Computed values

formula & space group & system & method & remark & result \\
\hline
NbRhGe & F$\bar{4}$3m & B$_{\mathrm{Ge}}$ defect, under the most favorable growth conditions for the defect & r2SCAN with HSE06 band edges & further charges may be stable & formation energy with Fermi level at valence band top (charge 0) 3.65 eV; formation energy with Fermi level at valence band top (charge -1) 3.67 eV \\
Tm6UO12 & R-3 & interstitial H, in the growth that favours it most & r2SCAN with HSE06 band edges & further charges may be stable & formation energy with Fermi level in mid gap 0.08 eV \\
AgF & P63/mmc & (0001) surface, ending in half a plane of F over Ag & DFT-r2SCAN & - & surface energy 0.58 J/m² \\
lithium orthoniobate & P2/c & V$_{\mathrm{O}}$ defect, Wyckoff site 4g, x = 0.26, y = 0.14, z = 0.02, growth conditions minimizing the defect's E$_{form}$ & r2SCAN with HSE06 band edges & - & formation energy with Fermi level in mid gap -0.23 eV \\
downeyite (selenium dioxide) & - & (110) slab, top layer a half-occupied layer of O, then Se, from the bulk band edges & r2SCAN+rVV10 & - & electron affinity 3.71 eV \\
Cu$_6$TaNbSe$_8$ & F$\bar{4}$3m & N$_{\mathrm{Se}}$ defect, lattice site 16e (0.12, 0.12, 0.12), growth environment where the defect forms most readily & r2SCAN with HSE06 band edges & further charges may be stable & formation energy with Fermi level in mid gap 2.18 eV \\
2H-tungsten diselenide & - & (H$_{\mathrm{i}}$ + H$_{\mathrm{i}}$) complex & DFT-HSE06 & - & net spin moment (charge +2) 0 μB; net spin moment (charge 0) 0 μB \\
EuCu & Pnma & - & DFT-r2SCAN & - & volume 24.8 Å³ per atom \\
TaFeCoGa & F-43m & (111) surface, ending in Fe over Ta & DFT-r2SCAN & - & work function 4.21 eV \\
BeZnGe$_2$As$_4$ & I$\bar{4}$2m & Al$_{\mathrm{Zn}}$ defect & DFT-HSE06 & - & transition level above valence band (+1/0) 0.45 eV; transition level below conduction band (+1/0) 0.01 eV \\
Sr$_5$Ir$_3$O$_{12}$ & P$\bar{6}$2m & interchange of one Ir atom and one Sr atom, charge: 0 & DFT-r2SCAN & - & energy to exchange two nearby atoms 3.48 eV \\
MgSeO4 & Pnma & F on O's site, site 8d at 0.12 0.05 0.33 & DFT-HSE06 & - & transition level above valence band (+1/-1) 2.84 eV; transition level below conduction band (+1/-1) 2.79 eV \\
La$_6$TaO$_{12}$(21$\bar{3}$4) & R$\bar{3}$ & top layer 2 O, then La$_6$TaO$_8$ & DFT-r2SCAN & - & surface energy 0.84 J/m² \\
antimony trisulfide & C2/m & Mn$_{\mathrm{Sb}}$ defect, 4i site at (0.25, 0, 0.68), under the growth conditions most favorable for the defect & r2SCAN+rVV10 with HSE06 band edges & - & formation energy with Fermi level at valence band top (charge -3) 4.47 eV; formation energy with Fermi level at valence band top (charge -4) 6.57 eV \\
Hf$_{0.233}$Zr$_{0.767}$S$_3$ & P2$_1$/m & randomly mixed alloy & DFT-HSE06 & - & gaps to the conduction edge at other points (Γ) 2.02 eV; gaps to the conduction edge at other points (zone-boundary point k = (0.5, 0, 0)) 2.42 eV \\
NbMo$_4$(40$\bar{1}$) & C2/m & top layer NbMo$_4$, then NbMo$_4$ & DFT-r2SCAN & - & outer atoms move out from slab middle (Mo) -0.11 Å; outer atoms move out from slab middle (Nb) 0.03 Å \\